Calculated properties

Crystal & Symmetry & Case & Method & Remark & net spin magnetic moment per cell [μB] & Maximum local spin moment [μB] & Maximum magnitude of the site-projected orbital moment [μB] \\
\hline
rubidium gold chloride (Rb2AuCl) & R-3m & Se_Cl, 1-in-7 replacement & PBEsol+SOC & doubtful: the moment doesn't fit the electron count, so bands are partly filled on this k-mesh & 0.762 & 0.355 & 0.054 \\